Simulation summary

Q: What does r2SCAN+rVV10 give for Ru substituting for Fe in Co2FeAl [Fm-3m] (1 in 8)?
A: The substitution energy E_sub is 0.64 eV.